[DFT (LDA)] trigonal Al8 Hf1 Sc3 [P3m1], neutral carbon interstitial defect (C_i), 36-atom supercell, referenced to the pure elements (remark: doubtful: it includes the strain energy of another functional's geometry): formation enthalpy = 1.32 eV
[WC] cubic Al1 Au1 Hf1 [F-43m], neutral gold-on-aluminum antisite (Au_Al), 48-atom supercell, referenced to the pure elements (remark: doubtful: it includes the strain energy of another functional's geometry): formation enthalpy = 1.44 eV